First-principles data

Al(acac) adsorbed on Rh(100), acac: acetylacetonate by rev-vdW-DF2 -> nearest surface Rh distance from adsorbate Al 2.44 angstrom, nearest surface Rh distance from adsorbate C 2.18 angstrom, nearest surface Rh distance from adsorbate O 2.02 angstrom, longest C-C bond length in the adsorbate 1.51 angstrom, longest intra-adsorbate C-O bond length 1.39 angstrom, adsorbate Al–C bond length 2.47 angstrom